DFT results

1. HgCd3S3Te (space group R3m): DFT (LDA) (remark: doubtful: it includes the strain energy of another functional's geometry) formation energy from the elements -0.5 eV atom⁻¹
2. AuAg3Ti3 (space group Cmcm), Cmcm order with 44% unlike pairs: MACE-MPA-0 (machine-learned potential) formation energy from the elements -0.1 eV atom⁻¹
3. NbMo3SSe7 (space group Pm): PET-OMAD-S (machine-learned potential) (remark: doubtful: it includes the strain energy of another functional's geometry) formation energy from the elements -0.8 eV atom⁻¹
4. naldrettite (Pd2Sb): optB88-vdW (remark: doubtful: it includes the strain energy of another functional's geometry) formation energy from the elements -0.4 eV atom⁻¹
5. ordered Ge2Si2H3Cl5 (space group P-1): rVV10 formation energy from the elements -0.7 eV atom⁻¹
6. FeCuMg2O3Se (space group P4/nmm): DFT-PBEsol formation energy from the elements -1.4 eV atom⁻¹
7. hexagonal LiO (space group P63/mmc), started as P63/mmc: MACE-MPA-0 (machine-learned potential) formation energy from the elements -1.5 eV atom⁻¹; vs lab value: formation enthalpy = -634.3 kJ/mol for Li2O2 (298.15 K)
8. Co6In5Al (space group Cmmm): DFT (r2SCAN) formation energy from the elements 0.1 eV atom⁻¹